Computed values

Formula, Case, Functional, Remark, Result
interface between a-Nd2O3 and 4H-SiC, -, r2SCAN meta-GGA, a learned potential made the glass, insulator density 6.466 g/cm³; insulator's optical permittivity 4.085
Sb in place of Si at the interface of PdSi(001) on Si(111), 0.65×10¹⁴ per cm², r2SCAN meta-GGA, an idealized interface; this method failed its lab check, shift of the electron barrier (doped less clean) -0.03 eV